Calculated properties

We ran ωB97X-D3(BJ) on the gas-phase reaction Sb(N(CH<sub>3</sub>)<sub>2</sub>)3 + N<sub>2</sub>H<sub>4</sub> → Sb(N(CH<sub>3</sub>)<sub>2</sub>)2(NH<sub>2</sub>NH) + HN(CH<sub>3</sub>)<sub>2</sub> and found that its first reactant's reacting Sb–N bond length is 2.01 Å, its Sb–N Mayer bond order in the first reactant (reacting bond) is 0.89, its Hirshfeld stockholder charge of the first reactant's antimony atom is 0.45 e, its reacting H-N bond distance in reactant 2 is 1.02 Å and its Mayer bond order (MBO) of the reactive H–N bond in the second reactant is 0.99.